First-principles data

We ran HSE06 hybrid DFT on the (110) IrV₃ surface in Fm-3m (4.2 Å thick film) and found that its calculated band gap E_g is 0.00 eV. In the lab, bulk IrV3 (A15, Pm-3n) shows a band gap of 0 eV (a metal, no gap).
When the (110) Ba₂MgSr surface in P4/mmm (18.3 Å thick film) is calculated with MS0 (remark: doubtful: the differences between the cells may be largely numerical noise or rounding), the WF is 2.48 eV.
When a bromine atom occupying a tellurium lattice site (Br_Te) in Sb₂Se₂Te in R-3m (substituted fraction x = 1/7) is calculated with SCAN+rVV10 (remark: doubtful: it includes the strain energy of another functional's geometry), the substitution energy E_sub is -0.49 eV.
We ran HSE06 hybrid DFT on a (010)-oriented surface of lapieite (CuNiS₃Sb) (11.1 Å thick film) and found that its calculated band gap E_g is 1.19 eV.
We ran HSE06 hybrid DFT on Sb substituting for Mn in Cs2MnCl4 in C2/m (1 in 4) and found that its calculated width of the largest electronic gap close to E_F is 1.829 eV, its calculated energy of the lowest unoccupied state relative to the highest occupied state is 0.477 eV, its net magnetic moment of the simulation cell (spin only) is 4 μ_B and its largest single-site spin moment (m_max) is 4.528 μ_B.
When the (10-10) Al₃IrTa₂ surface in P6₃/mmc (4.4 Å thick film) is calculated with HSE06 hybrid DFT, the WF is 3.91 eV.
When a carbon atom occupying a boron lattice site (C_B) in B₄Ir₄RhY₂ in Fmmm (25% C substitution) is calculated with HSE06 hybrid DFT (remark: doubtful: the average over energy may be far from the value at the Fermi level itself, and can even change the other way), the average DOS within approximately ±0.4 eV of the Fermi level is 0.236 states/eV per atom.
When the (001) Ag₈In surface in I4/mmm (8.3 Å thick film) is calculated with r2SCAN meta-GGA, the nearest-neighbor distance averaged over all atoms is 2.871 Å, the film thickness t from the outermost nuclear positions is 6.739 Å and the shortest interatomic distance is 2.859 Å.
When the (010) InPt₂Y surface in P2₁/m (6.5 Å thick film) is calculated with HSE06 hybrid DFT, the calculated band gap E_g is 0.00 eV.
When CoPt2Ni3 in P-3m1 is calculated with r2SCAN meta-GGA, the magnetic moment is 0.83 μ_B/atom.
We ran DFT-LDA on the neutral aluminum vacancy (V_Al) (site 4 of 4) in Al₇Ni₅Rh₂ in P2/m (supercell size: 28 atoms) and found that its average DOS within approximately ±0.4 eV of the Fermi level is 0.454 states/eV per atom.
When the (11-20) ordered Ba₀.₇₅Sr₀.₂₅ surface in P-6m2 (6.4 Å thick film) is calculated with DFT (PBEsol), the specific surface energy is 0.39 J/m².
When a germanium atom occupying a nitrogen lattice site (Ge_N) (6-fold site) in BaHfN₂ in P4/nmm (substituted fraction x = 1/16) is calculated with DFT-LDA (remark: doubtful: the moment doesn't fit the electron count, so bands are partly filled on this k-mesh), the net magnetic moment of the simulation cell (spin only) is 0.556 μ_B and the largest single-site spin moment (m_max) is 0.142 μ_B.
When the (001) F₂O₄Pb₂Se surface in C2/c (8.3 Å thick film) is calculated with r2SCAN meta-GGA, the E_vac − E_CBM is 2.28 eV.
We ran r2SCAN meta-GGA on the (100) GeVY surface in P4/nmm (7.7 Å thick film) (remark: doubtful) and found that its specific surface energy is 1.67 J/m².
When a neutral Y-on-Mg antisite (site 1 of 2) in CaMg6Y in P-6m2 (48-atom cell, from the pure elements) is calculated with r2SCAN+SOC (remark: doubtful: it includes the strain energy of another functional's geometry), the formation enthalpy is 0.34 eV.
We ran DFT-LDA on CN₄Na₄Si in C2/m and found that its enthalpy of formation is -0.55 eV/atom.
We ran revTPSS on a scandium atom occupying a titanium lattice site (Sc_Ti) (next to 1 Ge, 6 Ni and 4 Si) in ordered TiNiGe₀.₂₅Si₀.₇₅ in Pm (25% Sc substitution) and found that its average DOS within approximately ±0.4 eV of the Fermi level is 0.627 states/eV per atom.
We ran r2SCAN+SOC on the (110) surface of ZrAgZn2 in Fm-3m (4.5 Å film) and found that its specific surface energy is 1.26 J/m².
When the (101) Sn₃Y₅ surface in I4/mcm (8.1 Å thick film) is calculated with DFT-LDA, the average DOS within approximately ±0.2 eV of the Fermi level is 1.196 states/eV per atom.
When Al₂AsIn₃N₂P₂ in Pm is calculated with BEEF-vdW (remark: doubtful: it includes the strain energy of another functional's geometry), the E_mix (ref. In₃Al₂N₄As and In₃Al₂P₄As, both R3m) is 94.20 meV/atom.
When a neutral Ni-on-Ta antisite (14-fold site) in Ta4Ni3 in Cmmm (28-atom cell) is calculated with HSE06 hybrid DFT, the average DOS within approximately ±0.4 eV of the Fermi level is 0.621 states/eV per atom.
When a (101)-oriented surface of Zn₂SiO₄ (zinc silicate) in I-42m (8.1 Å thick film) is calculated with HSE06 hybrid DFT, the specific surface energy is 0.68 J/m².
We ran DFT (PBEsol) on a neutral C vacancy (next to 1 Ge and 3 Si) in GeSi3C in Cm (40-atom cell) and found that its average DOS within approximately ±0.4 eV of the Fermi level is 0.188 states/eV per atom.